First-principles data

Calculations on Ar at the (530)[001] Σ17 symmetric tilt GB in bcc Mo (ground-state solute position, one solute per 0.87 nm² of boundary) with r²SCAN yield a distance from the Ar solute to the nearest Mo atom of 2.58 angstrom, a q_Bader of the Ar solute of -0.22 e and a Voronoi cell volume of the Ar solute of 19.3 Å3.